GaAlNAs (#17), (010)-plane biaxial strain: +2%
functional: DFT (PBEsol)
energy relative to the unstrained cell: 5.213 meV/atom
mean in-plane stress, positive in tension: 2.501 GPa

CaAl2S4 (R-3m), +1.5% shear strain between [1-100] and [0001]
functional: PBEsol+D3(BJ)
energy relative to the unstrained cell: 0.213 meV/atom
shear stress: 0.214 GPa

ordered ZnS0.5Te0.5 (#160), (10-10)-plane biaxial strain: +3%
functional: PET-OMAD-S+D3(BJ) (machine-learned potential)
energy relative to the unstrained cell: 13.50 meV/atom
mean in-plane stress, positive in tension: 3.132 GPa

In5NP4 (#160), +1.5% [0001] uniaxial strain
functional: DFT (PBEsol)
energy relative to the unstrained cell: 1.835 meV/atom
uniaxial stress, positive in tension: 1.710 GPa

zinc orthosilicate phase III, +3% shear, axes [001] and [010]
functional: DFT (PBEsol)
energy relative to the unstrained cell: 1.413 meV/atom
shear stress: 1.214 GPa

GaAl3PAs3 (#38), (001)-plane biaxial strain: +3%
functional: DFT (r2SCAN)
energy relative to the unstrained cell: 14.69 meV/atom
mean in-plane stress, positive in tension: 3.435 GPa

zinc-blende beryllium monosulfide (#216), (110) biaxial strain, ε_∥ = +2%, ε_⊥ = 0
functional: DFT (r2SCAN)
energy relative to the unstrained cell: 8.542 meV/atom
mean in-plane stress, positive in tension: 4.548 GPa

ramsdellite TiO2 (Pnma), -1.2% biaxial strain in the (100) plane
functional: PET-OMAD-S (machine-learned potential)
energy relative to the unstrained cell: 2.178 meV/atom
mean in-plane stress, positive in tension: -2.715 GPa